When the Ta-Al pair (Ta_Hf–Al_Hf) in monoclinic hafnium(IV) oxide (charge -1, spin 1/2, about C1 symmetry, nucleus: Hf with 7 O at 2.04 to 2.27 Å, 3.45 Å from the atom with the most spin) is calculated with PBEsol on HSE06 geometries, the net spin on the atom (in its Voronoi cell) is 0.015 electrons.
When S on C's site next to S on C's site in 4H-SiC (P63mc) (4H polytype, charge +1, spin 1/2, on the hexagonal site of C and the quasi-cubic site of C, about Cs symmetry, nucleus: Si with 4 C at 1.88 to 1.89 Å, 2.71 Å from the atom with the most spin) is calculated with r2SCAN on HSE06 geometries, the net spin on the atom (in its Voronoi cell) is 0.054 electrons.
When the Zn-Bi pair (Zn_Si–Bi_Si) in Si (elemental silicon) (charge 0, spin 1/2, about Cs symmetry, nucleus: Si with 1 Zn at 2.33 Å and 3 Si at 2.33 to 2.35 Å, 4.03 Å from the atom with the most spin, mean of 2 alike) is calculated with PBEsol on HSE06 geometries (remark: probably depends on the cell's size), the net spin on the atom (in its Voronoi cell) is 0.032 electrons.
We ran PBEsol on HSE06 geometries on the vacancy-Ga pair (V_O–Ga_Zr) in monoclinic zirconium(IV) oxide (P2_1/c) (charge -2, spin 1/2, on the O site with 3 Zr at a mean 2.09 Å, about C1 symmetry, nucleus: Zr with 7 O at 2.04 to 2.27 Å, 3.46 Å from the atom with the most spin) and found that its net spin on the atom (in its Voronoi cell) is 0.018 electrons.